First-principles data

At the r²SCAN level, Sr$_{2}$Au$_{3}$AlSn$_{4}$ [#115] shows an unscreened intraband plasma energy of 4.43 eV, a smallest principal Drude plasma energy ħω_p of 2.12 eV, a lowest plasmon excitation energy of 12.26 eV, a solar absorptance α$_{s}$ (opaque) of 43 %, a luminous transmittance of a 10 nm thick film of 22 % and a spectral extent of optical hyperbolicity of 0.00 eV.
According to r²SCAN+rVV10, C$_{10}$H$_{16}$N$_{10}$OS$_{2}$ [#2] has an electron DOS effective mass of 5.0 m_0, a CB effective density of states at 300 K of 2.8e+20 per cm³, an energy difference between the first and second conduction bands of 0.00 eV, a hole effective mass of 14 m_0, a hole density-of-states effective mass of 8.5 m_0 and a valence band effective density of states N$_{v}$ at 300 K of 6.2e+20 per cm³.
According to r²SCAN, AuTi$_{3}$N$_{2}$ [#194] has an Au 5d projected DOS at the Fermi level (states/eV per Au atom) of 0.24, a Ti 3d projected DOS at the Fermi level (states/eV per Ti atom) of 0.96 and a N 2p projected DOS at the Fermi level (states/eV per N atom) of 0.13.
According to HSE06, Fr2CuMnCl6 [I4/mmm] has a largest sphere-integrated Mn moment magnitude of 4.34 Bohr magnetons and a largest sphere-integrated Cu moment magnitude of 0.60 Bohr magnetons.